compound, space group, theory, remark, highest phonon wavenumber at q = 0 (without LO–TO splitting) [1/cm]
orthorhombic ordered Mg0.5Cd0.5Se, "Pmc21, No. 26", DFT (r2SCAN), without LO-TO splitting, 288